Computed values

Crystal  Space group  Case  Functional  Q_Bader(B), q = 0 [e]
cubic InAl3As4 (indium aluminum arsenide)  P-43m  substitutional B impurity at the In site, alloy with an ordered atomic arrangement  r2SCAN meta-GGA  0.26